First-principles data

According to DFT-LDA, a (112̄0)-oriented AlGa₄N₂P₃ surface (space group R3m) (7.2 Å film) (remark: doubtful: it includes the strain energy of another functional's geometry) has an E_surf of 0.67 J/m2.

According to DFT (PBEsol), a (001)-oriented INZn₂ surface (space group Pnma) (11.8 Å film) has an E_surf of 0.74 J/m2.

According to HSE06 hybrid DFT, a (010)-oriented Au₆In₂Pd surface (space group C2/m) (4.1 Å film) (remark: doubtful: it includes the strain energy of another functional's geometry) has an E_surf of 0.93 J/m2.

According to r2SCAN meta-GGA, a (101̄0)-oriented Pd₂SbY surface (space group P6₃/mmc) (11.7 Å film) has an E_surf of 1.38 J/m2.

At the DFT (PBEsol) level, the (110) surface of V5CoPt4 (space group P4/mmm) (3.8 Å film) shows an E_surf of 2.81 J/m2.

At the SevenNet-l3i5 (machine-learned potential) level, a (112̄0)-oriented CeO₆Ti₂ surface (space group P3̄1m) (10.1 Å film) shows an E_surf of 0.85 J/m2.

According to PET-OMat-S (machine-learned potential), a (001)-oriented rock-salt CrN surface (6.1 Å film) (remark: not the ground state) has an E_surf of 0.80 J/m2.

At the r2SCAN meta-GGA level, the (100) surface of RhNi4Cu4 (space group I4/mmm) (7.6 Å film) shows an E_surf of 2.04 J/m2.

At the mBEEF level, a (001)-oriented RhV surface (space group P2/m) (19.5 Å film) (remark: doubtful: it includes the strain energy of another functional's geometry) shows an E_surf of 2.54 J/m2.

According to DFT (PBEsol), a (100)-oriented Ga₄P₃Sb surface (space group I4̄2m) (14.0 Å film) has an E_surf of 1.18 J/m2.

According to WC, the (110) surface of TiNb (space group P4/mmm) (9.7 Å film) (remark: doubtful: it includes the strain energy of another functional's geometry) has an E_surf of 2.17 J/m2.

At the PET-OMat-S (machine-learned potential) level, a (101̄0)-oriented Fe₂Ge surface (space group P6̄2m) (5.7 Å film) shows an E_surf of 1.67 J/m2.

At the DFT-LDA level, a (001)-oriented Al₂Sc₃Zn₄ surface (space group C2/m) (14.5 Å film) (remark: doubtful: it includes the strain energy of another functional's geometry) shows an E_surf of 1.54 J/m2.

According to r2SCAN meta-GGA, a (110)-oriented Au₅HfZn₄ surface (space group P4/mmm) (6.6 Å film) has an E_surf of 1.06 J/m2.

According to SCAN, a (001)-oriented IrSbTe surface (space group P2₁3) (12.8 Å film) (remark: doubtful: it includes the strain energy of another functional's geometry) has an E_surf of 1.15 J/m2.

According to BEEF-vdW, a (110)-oriented Cu₇Rh₃ surface (space group C2/m) (7.0 Å film) (remark: doubtful: it includes the strain energy of another functional's geometry) has an E_surf of 1.71 J/m2.